DFT results

monoclinic Nb₂WTiO₈ (#6), +1.6% biaxial strain in the (001) plane, other dimensions held by DFT-PBE (remark: doubtful) -> E_strained − E_unstrained 8.293 meV atom⁻¹
orthorhombic Sn₂GeSiO₈ (#65), +1.2% uniaxial strain along [001] by MACE-MPA-0 (machine-learned potential) -> E_strained − E_unstrained 1.373 meV atom⁻¹, uniaxial stress (tension positive) 3.447 GPa
rhombohedral Pb₂BiTaO₆ (#148), -1% uniaxial strain along [11-20] by MACE-MPA-0 (machine-learned potential) -> E_strained − E_unstrained 0.374 meV atom⁻¹, uniaxial stress (tension positive) -0.753 GPa
elemental gallium-II (#220), -1.5% uniaxial strain along [110] by DFT-PBE (remark: doubtful) -> E_strained − E_unstrained -0.165 meV atom⁻¹
InGaO3 (R3c), +4.5% uniaxial strain along [0001] by DFT-r2SCAN -> E_strained − E_unstrained 14.21 meV atom⁻¹, uniaxial stress (tension positive) 9.258 GPa
orthorhombic Ti₃Nb₂N₅ (#71), +2% biaxial strain in the (001) plane, other dimensions held by DFT-PBEsol (remark: doubtful) -> E_strained − E_unstrained 16.68 meV atom⁻¹
Mo₃WS₈, freestanding sheet, +0.8% biaxial strain in its plane by DFT-PBE -> E_strained − E_unstrained 1.700 meV atom⁻¹, average in-plane stress σ_2D (+ tensile, − compressive) 1.295 N/m
Pb2Sn8Se5Te5 (Cm), -2.4% biaxial strain in the (001) plane by DFT-PBEsol -> E_strained − E_unstrained 9.072 meV atom⁻¹, average of the two in-plane principal stresses (tension taken as positive) -2.187 GPa
orthorhombic HfZrTi₂N₄ (#47), +0.8% biaxial strain in the (010) plane by SevenNet-l3i5 (machine-learned potential) -> E_strained − E_unstrained 2.284 meV atom⁻¹, average of the two in-plane principal stresses (tension taken as positive) 4.125 GPa
Cd3S2Te (P3m1), -2% biaxial strain in the (0001) plane by DFT (LDA) -> E_strained − E_unstrained 6.817 meV atom⁻¹, average of the two in-plane principal stresses (tension taken as positive) -1.931 GPa
monoclinic In₂Ga₃AlN₆ (#8), -0.75% biaxial strain in the (100) plane by GFN1-xTB (tight binding) -> E_strained − E_unstrained 0.894 meV atom⁻¹, average of the two in-plane principal stresses (tension taken as positive) -1.362 GPa
CdZn3O4 (Amm2), +4.5% biaxial strain in the (001) plane by SevenNet-l3i5+D3(BJ) (machine-learned potential) -> E_strained − E_unstrained 9.434 meV atom⁻¹, average of the two in-plane principal stresses (tension taken as positive) 2.409 GPa
PdCuSn8 (C222), +2.4% uniaxial strain along [100], other dimensions held by MACE-MPA-0 (machine-learned potential) -> E_strained − E_unstrained 3.141 meV atom⁻¹, uniaxial stress (tension positive) 1.647 GPa
Bi7Sb (R3m), +2% uniaxial strain along [0001], other dimensions held by DFT-PBE -> E_strained − E_unstrained 1.267 meV atom⁻¹, uniaxial stress (tension positive) 0.553 GPa
vacancy-ordered double perovskite cesium hexaiodostannate(IV), +1% uniaxial strain along [001] by PET-OMAD-S (machine-learned potential) -> E_strained − E_unstrained 0.141 meV atom⁻¹, uniaxial stress (tension positive) 0.106 GPa
rhombohedral HfZr₃CN₃ (#160), +2.4% biaxial strain in the (0001) plane by PET-MAD-S 1.6 (machine-learned potential) -> E_strained − E_unstrained 17.46 meV atom⁻¹, average of the two in-plane principal stresses (tension taken as positive) 9.384 GPa
rhombohedral tetraaluminium tricarbide (#166), +2% uniaxial strain along [0001] by DFT-PBE -> E_strained − E_unstrained 4.698 meV atom⁻¹, uniaxial stress (tension positive) 6.439 GPa
orthorhombic In₆AlAs₄Sb₃ (#44), +1% biaxial strain in the (001) plane, other dimensions held by DFT (LDA) -> E_strained − E_unstrained 2.119 meV atom⁻¹, average of the two in-plane principal stresses (tension taken as positive) 1.164 GPa
tetragonal Ni₉Ga₃C (#123), -0.75% biaxial strain in the (001) plane by DFT-PBE -> E_strained − E_unstrained 0.916 meV atom⁻¹, average of the two in-plane principal stresses (tension taken as positive) -1.673 GPa
orthorhombic Hf₂ZrC₃ (#63), -2.4% biaxial strain in the (001) plane by PET-OMat-S (machine-learned potential) -> E_strained − E_unstrained 26.54 meV atom⁻¹, average of the two in-plane principal stresses (tension taken as positive) -14.79 GPa
tetragonal sodium tetrafluoroaurate(III) (NaAuF₄) (#140), -1% biaxial strain in the (110) plane by PET-OMat-S (machine-learned potential) -> E_strained − E_unstrained 0.593 meV atom⁻¹, average of the two in-plane principal stresses (tension taken as positive) -0.681 GPa
monoclinic HfZrNi₂Si₄ (#6), +1.5% biaxial strain in the (001) plane by PET-OMat-S (machine-learned potential) -> E_strained − E_unstrained 4.169 meV atom⁻¹, average of the two in-plane principal stresses (tension taken as positive) 3.076 GPa
trigonal trigermanium tetranitride (Ge₃N₄) (#159), +3% biaxial strain in the (11-20) plane, other dimensions held by DFT-PBEsol (remark: doubtful) -> E_strained − E_unstrained 27.25 meV atom⁻¹
orthorhombic Sr₃Fe₂O₅ (#71), +0.5% biaxial strain in the (001) plane by DFT-PBEsol (remark: doubtful) -> E_strained − E_unstrained 0.505 meV atom⁻¹